Computed values

At the BEEF-vdW level, Bᵢ in tetragonal Pt₅Cd₃ (P4/mmm) shows a binding energy of one added B atom of 1.67 eV, a volume that one added B atom takes up of 8.7 Å³ and a change of the cell's net moment with one B atom added of 0.00 μB.
At the BEEF-vdW level, interstitial B in CaPd6Ag (P4/mmm) shows a binding energy of one added B atom of 1.68 eV, a volume that one added B atom takes up of 7.5 Å³ and a change of the cell's net moment with one B atom added of 0.00 μB.
According to DFT-r2SCAN, Bᵢ in tetragonal Tm₄RuPt₁₁ (P4/m) (remark: 4f moments left out) has a binding energy of one added B atom of 2.74 eV, a volume that one added B atom takes up of 3.5 Å³ and a change of the cell's net moment with one B atom added of 1.8 μB.
At the DFT-r2SCAN level, Bᵢ in orthorhombic Pt₃Ag₂ (Cmcm) shows a binding energy of one added B atom of 1.47 eV, a volume that one added B atom takes up of 6.4 Å³ and a change of the cell's net moment with one B atom added of 0.00 μB.